Calculated properties

PBEsol on HSE06 geometries run on Al₂O₃ on (0001) GaN, O vacancy (charge 0; 1.1 Å into the amorphous Al2O3 from the interface at the Ga face (0001) of GaN; nearest its centre are Al at 1.7 Å, Ga at 1.8 Å and Al at 2.2 Å) in a stack (remark: atoms' shifts narrowly missed their lab check; one small model of the interface; the glass has partly ordered) finished: initial-state Ga 2p BE with the defect minus that without it, for one atom 3.4 Å from the defect center = -0.04 eV, initial-state Al 2p BE with the defect minus that without it, for one atom 3.5 Å from the defect center = 0.21 eV, initial-state Al 2p BE with the defect minus that without it, for one atom 3.6 Å from the defect center = 0.07 eV